DFT results

## RuO4 adsorption on Si(100)-2×1 with a single H on each atom of every dimer, molecular adsorption, coverage 0.85 nm⁻²
r2SCAN+rVV10 results
remark: the gap nearly closes, so it's sensitive to the cell and method; at best metastable, as a reacted form is lower in r2SCAN+rVV10; a bond of the surface opens
vacuum energy level shift on adsorption: 0.32 eV

## Si2H6 on AlN(0001) with the top Al atoms 75% NH2- and 25% NH3-covered, molecular adsorption, coverage 1.00 nm⁻²
r2SCAN+rVV10 results
remark: the slab has an unscreened polarization field
vacuum energy level shift on adsorption: 0.14 eV

## Si2H6 adsorbed on bare anatase TiO2(101), coverage 0.86 per nm², intact
r2SCAN+rVV10 results
remark: at best metastable, as a reacted form is lower in r2SCAN+rVV10
vacuum energy level shift on adsorption: -0.36 eV

## Si2H6 on amorphous InGaZnO4 with 6.9 OH/nm², molecular adsorption, coverage 0.86 nm⁻²
r2SCAN+rVV10 results
remark: one small patch, and a learned potential made the glass; the surface is metastable, as it has a lower form; at best metastable, as a reacted form is lower in r2SCAN+rVV10
vacuum energy level shift on adsorption: 0.01 eV